DFT results

| Formula | Space group | System | Method | Remark | Result |
|---|---|---|---|---|---|
| ordered Ga0.75Al0.25P | #215 | Ce_Ga, chemically ordered alloy | HSE06 hybrid DFT | not checked against measurements | only stable charge state q 0.00 e |
| IrAl | #221 | Ni diffusing by the vacancy mechanism, substitutional on the Al site, paired with V_Al | r2SCAN meta-GGA | - | QB(Ni, TS) from Bader charge analysis 0.32 e; μ(Ni) at the transition state 0.94 μB; transition-state relaxation volume -0.8 Å³; d_min(Ni-Ir) at the TS 2.33 Å |
| alpha-alumina | #167 | Sn_Al, spin state with total moment 1 μB for defect charge 0 and 0 μB for defect charge -1 | HSE06 hybrid DFT | one charge is never the lowest (negative U); such values missed their lab check | free-to-bound emission linewidth at 0 K (hole capture in charge state -1) 0.68 eV |
| cassiterite (tin dioxide) | - | La_Sn, -1 charge state, 1 × 10²⁰ defects per cm³, at 300 K within the relaxation time approximation, excluding scattering by free carriers | r2SCAN + T-matrix and Boltzmann transport | this method missed its lab check on dopants that give free carriers; the defect's scattering is probably a little low | ν at 50% cumulative κL 2.8 THz; MFP below which phonons contribute 50% of the lattice thermal conductivity 60 nm |
| reaction Pt(CH3)2(CO)2* → Pt(CH3)(CO)2* + CH3* on Si-terminated PtSi(011) (axes b < a < c) precovered with 5.7 Cl per nm² | - | periodic surface cell of 1.58 square nanometres | harmonic transition-state theory on r2SCAN+rVV10//rev-vdW-DF2 | the same calculation in rev-vdW-DF2 missed its lab check on clean surfaces' barriers; may be too fast, as any rise to the separated fragments isn't counted | log10(sr) at 300 °C, with sr the reactive sticking coefficient without blocking by the layer -18.2 |
| slab model of the monoclinic Hf0.5Zr0.5O2 (001) surface (P21/c, free-standing, 6 cation layers) | - | planes alternating Hf and Zr, 2×1 in-plane supercell, unpassivated, 1 Be substituting Hf plus 1 O vacancy per 53 Å² surface cell, dopants mid-film | one-shot HSE06 on r2SCAN+rVV10 orbitals and geometries | not checked against measurements; the k-mesh can miss a band edge | ionization potential, face with the higher vacuum level before doping 8.91 eV; IE at the face with the lower vacuum level in the undoped film 8.11 eV; EA on the side with the higher vacuum level before dopant incorporation 3.64 eV; χ, face with the lower vacuum level pre-doping 2.85 eV; calculated E_gap (counting any surface states) 5.27 eV |
| substitutional Si on the Ru site in amorphous Ru50Zr50 | - | average over sites | r2SCAN meta-GGA | a learned potential made the glass | Si Bader charge -0.81 e; Bader region volume of the Si atom 18.6 Å³; atomic magnetic moment of Si 0 μB; nearest-neighbour distance from Si 2.51 Å |
| bare Ru(0001) | - | ordered monolayer of the phosphonic acid C6H6F9O3P (R-PO(OH)2 → RPO3H* + ½ H2, R = 1H,1H,2H,2H-perfluorohexyl), 3.17 molecules per nm², 2 per cell | optB88-vdW on rev-vdW-DF2 geometries | this kind of calculation missed its lab check; such changes were mostly too negative; noisy by about 0.05 eV | overlayer-induced change in work function ΔW -0.41 eV |